We ran LDA on neutral H at an interstitial site (Hᵢ) in tetragonal Zn₄Y₃Sr (space group P4/mmm) (32-atom cell) and found that its electronic density of states near the Fermi level (within about 0.4 eV) is 0.801 states/eV per atom. When La2Ag2SiSn (space group P3m1) is calculated with PET-OMAD-S (machine-learned potential), the elastic stiffness coefficient c44 is 43.60 GPa, the ν_VRH is 0.295, the polycrystalline longitudinal sound velocity is 4.011 km s⁻¹, the vt (polycrystal) is 2.161 km s⁻¹ and the Debye temperature ΘD from the average sound velocity is 249.7 K. When a neutral Na-on-Br antisite in Na4BrI3 (space group Pm-3m) (32-atom cell) is calculated with DD-RSH-CAM, the calculated largest energy gap near the Fermi level is 3.737 eV and the calculated energy gap between occupied and unoccupied states is 2.630 eV. When the (110) facet of tetragonal InAgAu (space group I4mm) (10.1 Å film) is calculated with MVS (remark: doubtful), the work function is 4.37 eV. We ran PBEsol on the (001) facet of orthorhombic SnBaS₃ (space group Pnma) (14.5 Å film) and found that its surface energy σ is 0.59 J/m2. When an As substitutional on Sb (As_Sb) in rhombohedral InCdSbTe (space group R3m) (1 in 7) is calculated with PBEsol, the substitution energy E_sub is -0.16 eV. We ran r2SCAN on tetragonal ZnMgGeSiAs₄ (space group I4̄) and found that its elastic stiffness coefficient c44 is 49.22 GPa, its highest Γ-point phonon frequency of the simulation cell is 378.7 cm⁻¹, its E_mix (ref. Zn₂GeSiAs₄ and Mg₂GeSiAs₄, both I4̄) is 14.92 meV atom⁻¹, its ν_VRH is 0.270, its polycrystalline longitudinal sound velocity is 5.145 km s⁻¹ and its vt (polycrystal) is 2.886 km s⁻¹. We ran SevenNet-l3i5 (machine-learned potential) on AcLaTl2Te4 (space group P2/m) and found that its bulk modulus is 26 GPa. When a Ga substitutional on Si (Ga_Si) (next to 6 Pt and 3 Ti) in monoclinic Pt₄Ti₃Si₄ (space group C2/m) (1 in 12) is calculated with PET-OMAD-S (machine-learned potential), the substitution energy E_sub is 0.55 eV. We ran r2SCAN on rhombohedral RuCa₃O₆ (space group R3̄) and found that its max. atomic spin moment ms is 1.306 μB. When the (100) surface of PdTe5 (space group P2/m) (20.3 Å film) is calculated with PBEsol, the work function is 4.73 eV. When monoclinic LiN₃ (lithium azide) (space group C2/m) is calculated with r²SCAN+D3(BJ), the reciprocal of the direction-averaged inverse hole effective mass is 1.871 m0. When an Y substitutional on In (Y_In) in L12 InPt₃ (1 in 8) is calculated with rMS-RPBEl (remark: doubtful: it includes the strain energy of another functional's geometry), the substitution energy E_sub is -2.36 eV. When hexagonal ZnMn₄N₃ (space group P6₃/mmc) is calculated with r²SCAN+rVV10, the electronic density of states near the Fermi level (within about 0.4 eV) is 0.489 states/eV per atom, the electron spin polarization in an energy window around EF is 8.21 % and the max. atomic spin moment ms is 3.489 μB. We ran HSE03 on Hf at a substitutional site (Hf_Zr) in face-centered cubic zirconium (1 in 27) and found that its electronic density of states near the Fermi level (within about 0.4 eV) is 1.280 states/eV per atom. When PtSi2 (space group Pnnm) is calculated with r²SCAN+SOC, the electronic density of states near the Fermi level (within about 0.4 eV) is 0.303 states/eV per atom. When a Ta substitutional on Ag (Ta_Ag) in tetragonal AgGaTe₂ (silver gallium telluride) (space group I4̄2d) (1 in 8) is calculated with HSE06, the calculated largest energy gap near the Fermi level is 0.585 eV and the calculated energy gap between occupied and unoccupied states is 0.000 eV. As measured, undoped AgGaTe2 (chalcopyrite, I-42d) has a band gap of 1.32 eV (298 K, direct). We ran PET-OMAD-S (machine-learned potential) on trigonal In₄Ag₂Au₃ (space group P3m1) and found that its enthalpy of formation is -0.12 eV/atom. When a Ga substitutional on Pd (Ga_Pd) (11-fold site) in trigonal Pd₂Si (palladium silicide) (space group P31m) (1 in 18) is calculated with PBEsol, the cell length a is 6.566 Å, the cell parameter along the c axis is 3.350 Å, the average bond length at the dopant site (11 nearest neighbors) is 2.730 Å and the relative variation of the volume per atom is 0.433 %. We ran LDA on the (100) facet of tetragonal Al₂BaGe₂ (space group I4/mmm) (4.3 Å film) (remark: doubtful: it includes the strain energy of another functional's geometry) and found that its surface energy σ is 0.99 J/m2. When a (110) thin film of AlAu₂ (about 10 Å thick) is calculated with r2SCAN, the electronic density of states near the Fermi level (within about 0.2 eV) is 0.248 states/eV per atom. We ran HSE06 on hexagonal NiLaP (space group P6₃/mmc) and found that its electronic density of states near the Fermi level (within about 0.4 eV) is 0.295 states/eV per atom. We ran HSE06 on the (111) facet of cubic Ga₃Mg (space group Pm3̄m) (4.8 Å film) (remark: doubtful: the k-mesh, or the interpolation on it, may be too coarse) and found that its electronic density of states near the Fermi level (within about 0.2 eV) is 0.372 states/eV per atom. When Ti substituting for Al in CuZn2AlS4 (space group I-42m) (1 in 5) is calculated with r²SCAN+rVV10, the total magnetization of the cell is 1 μB and the max. atomic spin moment ms is 0.820 μB. We ran rVV10 on a neutral Mo vacancy (site 4 of 4) in Mo2STe3 (space group P3m1) (36-atom cell) and found that its calculated energy gap between occupied and unoccupied states is 0.000 eV. When the (110) surface of CaLa2Zn (space group P4mm) (12.9 Å film) is calculated with PET-MAD-S 1.6 (machine-learned potential), the surface energy σ is 0.69 J/m2. When a (100) thin film of MoTa₃ (about 9 Å thick ({110} on the underlying cubic axes), with W for the outermost Mo) is calculated with HSE06, the electronic density of states near the Fermi level (within about 0.2 eV) is 0.739 states/eV per atom. When hexagonal Zn₃Cu₁₃ (space group P6̄m2) is calculated with r²SCAN+SOC, the electronic density of states near the Fermi level (within about 0.4 eV) is 0.273 states/eV per atom. We ran r²SCAN+rVV10 on RhCoNi4Al6 (space group Pmm2) and found that its electronic density of states near the Fermi level (within about 0.4 eV) is 0.404 states/eV per atom, its electron spin polarization in an energy window around EF is -7.76 % and its max. atomic spin moment ms is 1.089 μB. When orthorhombic Cd₆SSe₅ (space group Cmmm) is calculated with PBEsol, the electronic density of states near the Fermi level (within about 0.4 eV) is 0.326 states/eV per atom. We ran HLE17 on the (101̄0) facet of trigonal IrNaRb₂Br₆ (space group P3̄m1) (6.4 Å film) and found that its calculated energy gap is 2.21 eV. When the (010) facet of orthorhombic Al₃CuCoRh (space group Amm2) (8.3 Å film) is calculated with HSE06 (remark: doubtful: it includes the strain energy of another functional's geometry), the surface energy σ is 1.53 J/m2.